famatinite-type Cu₃AsSe₄, r2SCAN structure
functional: r2SCAN + spin-orbit coupling + Boltzmann transport with a constant mean free path
remark: the same calculation in r2SCAN missed its lab check; a component's sign depends on the scattering that is assumed
ordinary weak-field Hall coefficient at 295 K (negative if electron-like) (field along a): 10.0 ×10⁻¹⁰ m³/C
ordinary weak-field Hall coefficient at 295 K (negative if electron-like) (field along c): -0.093 ×10⁻¹⁰ m³/C
ordinary weak-field Hall coefficient at 295 K (negative if electron-like) (averaged over directions): 6.66 ×10⁻¹⁰ m³/C

SrAs3 [C2/m], r2SCAN structure, axes c < b < a
functional: r2SCAN + spin-orbit coupling + Boltzmann transport with a constant relaxation time
remark: the same calculation in r2SCAN missed its lab check on Hall coefficients for a constant mean free path; without dispersion, so weakly bound layers or chains may lie too far apart; its Fermi surface is small, so slight doping could change this greatly; the mean Hall coefficient's sign depends on the scattering that is assumed; so anisotropic that a polycrystal's value can lie far from the mean
ordinary weak-field Hall coefficient at 295 K (negative if electron-like) (averaged over directions): 49.2 ×10⁻¹⁰ m³/C

hexagonal SnCdCa [P6̄2m], r2SCAN structure
functional: LAK + Boltzmann transport with a constant relaxation time
remark: the same calculation in r2SCAN missed its lab check on Hall coefficients for a constant mean free path; its Fermi surface is small, so slight doping could change this greatly; the mean Hall coefficient's sign depends on the scattering that is assumed
ordinary weak-field Hall coefficient at 295 K (negative if electron-like) (field along a): 239 ×10⁻¹⁰ m³/C
ordinary weak-field Hall coefficient at 295 K (negative if electron-like) (field along c): 18.6 ×10⁻¹⁰ m³/C
ordinary weak-field Hall coefficient at 295 K (negative if electron-like) (averaged over directions): 166 ×10⁻¹⁰ m³/C

tetragonal InNi₂Sc₂ [P4/mbm], r2SCAN structure
functional: LAK + Boltzmann transport with a constant mean free path
remark: the same calculation in r2SCAN missed its lab check; so anisotropic that a polycrystal's value can lie far from the mean
ordinary weak-field Hall coefficient at 295 K (negative if electron-like) (field along a): -1.93 ×10⁻¹⁰ m³/C
ordinary weak-field Hall coefficient at 295 K (negative if electron-like) (field along c): -14.6 ×10⁻¹⁰ m³/C
ordinary weak-field Hall coefficient at 295 K (negative if electron-like) (averaged over directions): -6.15 ×10⁻¹⁰ m³/C

hexagonal BiIn₂ [P6₃/mmc], r2SCAN structure
functional: r2SCAN + spin-orbit coupling + Boltzmann transport with a constant mean free path
remark: the same calculation in r2SCAN missed its lab check; without dispersion, so weakly bound layers or chains may lie too far apart; a component's sign depends on the scattering that is assumed
ordinary weak-field Hall coefficient at 295 K (negative if electron-like) (field along a): -5.22 ×10⁻¹⁰ m³/C
ordinary weak-field Hall coefficient at 295 K (negative if electron-like) (field along c): -0.930 ×10⁻¹⁰ m³/C
ordinary weak-field Hall coefficient at 295 K (negative if electron-like) (averaged over directions): -3.79 ×10⁻¹⁰ m³/C

cubic InAg₂Mg [Fm3̄m], r2SCAN structure
functional: LAK + Boltzmann transport with a constant mean free path
remark: the same calculation in r2SCAN missed its lab check; the lattice has imaginary phonons at 295 K in one or more functionals
ordinary weak-field Hall coefficient at 295 K (negative if electron-like): 2.44 ×10⁻¹⁰ m³/C

tetragonal Pt₅SiSb [P4/mmm], r2SCAN structure
functional: HSE06 + Boltzmann transport with a constant relaxation time
remark: the same calculation in r2SCAN missed its lab check on Hall coefficients for a constant mean free path
ordinary weak-field Hall coefficient at 295 K (negative if electron-like) (field along a): -1.04 ×10⁻¹⁰ m³/C
ordinary weak-field Hall coefficient at 295 K (negative if electron-like) (field along c): 1.11 ×10⁻¹⁰ m³/C
ordinary weak-field Hall coefficient at 295 K (negative if electron-like) (averaged over directions): -0.325 ×10⁻¹⁰ m³/C

MgZn2-type Ru₂Zr, r2SCAN structure
functional: LAK + Boltzmann transport with a constant mean free path
remark: the same calculation in r2SCAN missed its lab check; the mean Hall coefficient's sign depends on the scattering that is assumed
ordinary weak-field Hall coefficient at 295 K (negative if electron-like) (field along a): 1.32 ×10⁻¹⁰ m³/C
ordinary weak-field Hall coefficient at 295 K (negative if electron-like) (field along c): -1.77 ×10⁻¹⁰ m³/C
ordinary weak-field Hall coefficient at 295 K (negative if electron-like) (averaged over directions): 0.292 ×10⁻¹⁰ m³/C

orthorhombic AuCa₃ [Pnma], r2SCAN structure, axes c < a < b
functional: r2SCAN + Boltzmann transport with a constant relaxation time
remark: this method missed its lab check on Hall coefficients for a constant mean free path; a component's sign depends on the scattering that is assumed
ordinary weak-field Hall coefficient at 295 K (negative if electron-like) (field along a): 4.59 ×10⁻¹⁰ m³/C
ordinary weak-field Hall coefficient at 295 K (negative if electron-like) (field along b): 5.03 ×10⁻¹⁰ m³/C
ordinary weak-field Hall coefficient at 295 K (negative if electron-like) (field along c): 5.21 ×10⁻¹⁰ m³/C
ordinary weak-field Hall coefficient at 295 K (negative if electron-like) (averaged over directions): 4.94 ×10⁻¹⁰ m³/C

orthorhombic Sr₂LiGe₃ [Fddd], r2SCAN structure, axes a < b < c
functional: PBEsol + Boltzmann transport with a constant mean free path
remark: the same calculation in r2SCAN missed its lab check; so anisotropic that a polycrystal's value can lie far from the mean
ordinary weak-field Hall coefficient at 295 K (negative if electron-like) (field along a): 67.4 ×10⁻¹⁰ m³/C
ordinary weak-field Hall coefficient at 295 K (negative if electron-like) (field along b): 41.2 ×10⁻¹⁰ m³/C
ordinary weak-field Hall coefficient at 295 K (negative if electron-like) (field along c): -68.5 ×10⁻¹⁰ m³/C
ordinary weak-field Hall coefficient at 295 K (negative if electron-like) (averaged over directions): 13.4 ×10⁻¹⁰ m³/C

orthorhombic BiAg₂O₃ [Pnna], r2SCAN structure, axes a < b < c
functional: r2SCAN + Boltzmann transport with a constant mean free path
remark: this method missed its lab check; its Fermi surface is small, so slight doping could change this greatly; so anisotropic that a polycrystal's value can lie far from the mean
ordinary weak-field Hall coefficient at 295 K (negative if electron-like) (field along a): -435 ×10⁻¹⁰ m³/C
ordinary weak-field Hall coefficient at 295 K (negative if electron-like) (field along b): -250 ×10⁻¹⁰ m³/C
ordinary weak-field Hall coefficient at 295 K (negative if electron-like) (field along c): 253 ×10⁻¹⁰ m³/C
ordinary weak-field Hall coefficient at 295 K (negative if electron-like) (averaged over directions): -144 ×10⁻¹⁰ m³/C

B33 HfPt [Cmcm], r2SCAN structure, axes a < c < b
functional: HSE06 + Boltzmann transport with a constant relaxation time
remark: the same calculation in r2SCAN missed its lab check on Hall coefficients for a constant mean free path; the lattice has imaginary phonons at 295 K in one or more functionals
ordinary weak-field Hall coefficient at 295 K (negative if electron-like) (field along a): -6.72 ×10⁻¹⁰ m³/C
ordinary weak-field Hall coefficient at 295 K (negative if electron-like) (field along b): -1.33 ×10⁻¹⁰ m³/C
ordinary weak-field Hall coefficient at 295 K (negative if electron-like) (field along c): -4.37 ×10⁻¹⁰ m³/C
ordinary weak-field Hall coefficient at 295 K (negative if electron-like) (averaged over directions): -4.14 ×10⁻¹⁰ m³/C

LaOs4As12 [Im-3], r2SCAN structure
functional: LAK + Boltzmann transport with a constant relaxation time
remark: the same calculation in r2SCAN missed its lab check on Hall coefficients for a constant mean free path
ordinary weak-field Hall coefficient at 295 K (negative if electron-like): 16.1 ×10⁻¹⁰ m³/C

CsCl-type ReTi
functional: RPBE + Boltzmann transport with electron-phonon scattering
remark: the same calculation in r2SCAN missed its lab check on Hall coefficients for a constant mean free path
ordinary weak-field Hall coefficient at 295 K (negative if electron-like): 1.70 ×10⁻¹⁰ m³/C
phonon-limited Hall mobility at 295 K: 26 cm²/(V s)

hexagonal Pb₃AlZr₅ [P6₃/mcm], r2SCAN structure
functional: PBEsol + Boltzmann transport with a constant mean free path
remark: the same calculation in r2SCAN missed its lab check; the mean Hall coefficient's sign depends on the scattering that is assumed; so anisotropic that a polycrystal's value can lie far from the mean
ordinary weak-field Hall coefficient at 295 K (negative if electron-like) (field along a): -1.79 ×10⁻¹⁰ m³/C
ordinary weak-field Hall coefficient at 295 K (negative if electron-like) (field along c): 10.6 ×10⁻¹⁰ m³/C
ordinary weak-field Hall coefficient at 295 K (negative if electron-like) (averaged over directions): 2.36 ×10⁻¹⁰ m³/C

Zr5SiSb3 [P63/mcm], r2SCAN structure
functional: r2SCAN + Boltzmann transport with a constant mean free path
remark: this method missed its lab check
ordinary weak-field Hall coefficient at 295 K (negative if electron-like) (field along a): -22.2 ×10⁻¹⁰ m³/C
ordinary weak-field Hall coefficient at 295 K (negative if electron-like) (field along c): -2.48 ×10⁻¹⁰ m³/C
ordinary weak-field Hall coefficient at 295 K (negative if electron-like) (averaged over directions): -15.7 ×10⁻¹⁰ m³/C